When one Kr atom on free-standing pristine graphene is calculated with HSE06-D3(BJ) on r²SCAN+rVV10 geometries (remark: r2SCAN+rVV10 missed its lab check on the few such cases measured), the adsorption energy E$_{ads}$ in the physisorbed state (negative when bound) is -0.137 eV.
We ran rev-vdW-DF2 on the band of the scissor of NH2 bonded to Si (one mode per cell) at the reacting site after the step NH3(g) → NH2* + H* (at the two atoms of one dimer (bare Si and bare Si)) on clean Si(001)-2×1 (2.4 nm² cell) (remark: the product may have lower forms) and found that its ν̃_harm is 1513 1/cm.
When the breakup of the free negative ion SbHBr⁻ into SbBr⁻ and H fragments is calculated with ωB97M-V//ωB97X-D3(BJ) (remark: not checked against measurements), the energy of dissociation at 0 K is 2.60 eV.
When a single Mo adatom on Ru(0001) with 0.25 ML Ge substituted into the top layer is calculated with transition-state theory on RPBE with PBEsol's prefactor (remark: not checked against measurements; the added element's arrangement is assumed; the prefactor is assumed, and may be tenfold off), the k$_{ex}$ per path, adatom ↔ surface atom (T = 25 °C) is 0.0014 s⁻¹, the k$_{ex}$ per path, adatom ↔ surface atom (T = 100 °C) is 1.6 s⁻¹, the k$_{ex}$ per path, adatom ↔ surface atom (T = 250 °C) is 5400 s⁻¹ and the k$_{ex}$ per path, adatom ↔ surface atom (T = 400 °C) is 480000 s⁻¹.
We ran ωB97M(2)//PBE0-D3(BJ) on the gas-phase reaction Y(MeCp)3 + HF → Y(MeCp)2F + MeCpH (remark: not checked against measurements) and found that its ΔH$_{rxn}$ at 298 K is -41.7 kJ/mol.
We ran r2SCAN meta-GGA on hydrogen trapped by the silicon vacancy in ZrSi$_{2}$ (space group Cmcm, No. 63) (most stable Si vacancy site, H with 2 Zr and 2 Si neighbors) and found that its energy quantum of the softest of the three localised hydrogen vibrations with the host held fixed is 49 meV, its energy quantum of the second-highest of the three localised hydrogen vibrations with the host held fixed is 110 meV and its vibrational quantum hν of H in a rigid host (stiffest of three modes) is 143 meV.
We ran ωB97M-V//ωB97X-D3(BJ) on gaseous AlMe2(nPr) (name: dimethyl(propyl)aluminium) (remark: not checked against measurements; the ion is at best metastable) and found that its EA_ad is -0.14 eV and its vertical detachment energy (VDE) of the anion is 0.58 eV.
We ran transition-state theory with Eckart tunneling on ωB97M-V//ωB97X-D3(BJ) on the gas-phase silylation Ru(CH3)Cp(CO)2 + Si2H6 → Ru(SiH3)Cp(CO)2 + SiH3CH3 (remark: not checked against measurements; part of the path wasn't followed, so the barrier may be higher) and found that its log₁₀ of the rate coefficient in cm³ molecule⁻¹ s⁻¹ at 100 °C in the high-pressure limit is -36.8, its log₁₀ of the rate coefficient in cm³ molecule⁻¹ s⁻¹ at 200 °C in the high-pressure limit is -32.2, its log₁₀ of the rate coefficient in cm³ molecule⁻¹ s⁻¹ at 300 °C in the high-pressure limit is -29.3 and its log₁₀ of the rate coefficient in cm³ molecule⁻¹ s⁻¹ at 400 °C in the high-pressure limit is -27.1.
We ran r2SCAN meta-GGA on an iron substitutional on carbon in 4H-SiC (space group P6$_{3}$mc, No. 186) (substitutional site 2a, coordination number 4 with Si ligands, mean bond length at the site 1.89 Å) and found that its N$_{unpaired}$ (q = +3) is 3, its N$_{unpaired}$ (q = +2) is 2, its N$_{unpaired}$ (q = +1) is 1, its N$_{unpaired}$ (q = 0) is 0.0, its N$_{unpaired}$ (q = -2) is 0.0 and its on-site magnetic moment of Fe in the +3 charge state, integrated over the PAW sphere is 2.41 μ_B.
When [Ce(C$_{5}$H$_{7}$O$_{2}$)(H$_{2}$O)$_{7}$]2+ in water (tricapped trigonal prismatic, doublet, ligand bound by 2 carbonyl O; ligand, in any protonation state: acetylacetonate) is calculated with ωB97M-V/SMD//B3LYP-D4 with no outer waters, the IAO partial charge of Ce is 1.41 e, the intrinsic atomic orbital charge on the acetylacetonate ligand is -0.45 e, the ⟨q$_{IAO}$⟩ of the H₂O ligands is 0.15 e, the q$_{IAO}$(most positive H) is 0.425 e and the spin density condensed to the cerium atom is 1.01.
When Cd$_{4}$Pt$_{2}$Ba (space group P4$_{2}$/mnm, No. 136) (at the r2SCAN equilibrium geometry) is calculated with r²SCAN+SOC + Boltzmann transport with a constant mean free path (remark: not checked against measurements), the transverse orbital magnetoresistance ratio averaged over three axes for field times mean free path of 100 T nm is 5.3 %, the transverse orbital magnetoresistance ratio averaged over three axes for field times mean free path of 1000 T nm is 110 %, the longitudinal orbital MR (three-axis average, field × mean free path = 100 T nm) is 1.0 % and the longitudinal orbital MR (three-axis average, field × mean free path = 1000 T nm) is 18 %.
When [Al(NO$_{2}$)(H$_{2}$O)$_{5}$]2+ in water (octahedral, singlet, ligand bound by 1 O; ligand, in any protonation state: nitrite) is calculated with B3LYP-D4/C-PCM with no outer waters, the length of the O–H bond to the most positive H atom is 0.973 Å, the ZPE is 361.2 kJ/mol and the Al coordination number is 6.